Computed values

At the HSE06 level, alpha-LiN3(010) surface (slab thickness = 8.2 Å) shows a theoretical energy band gap of 5.14 eV.

At the PBEsol level, KPdH (space group No. 63) shows a Debye temperature from elastic constants of 188.2 K.